compound, symmetry, method, result
Al6P5As, P3m1, PET-MAD-S 1.6 (machine-learned potential), shear modulus (Hill average) 46.32 GPa; Young's modulus (Hill average) 115.9 GPa; elastic constant C11 148.2 GPa; elastic constant C12 47.10 GPa; elastic constant C13 37.23 GPa; elastic constant C33 158.9 GPa
cubic perovskite NaNbO3, -, r²SCAN, shear modulus (Hill average) 112.2 GPa; Young's modulus (Hill average) 283.4 GPa; energy relative to the R-3 structure 31.53 meV/atom; Poisson's ratio (Hill average) 0.263; longitudinal speed of sound in a polycrystal 8.883 km/s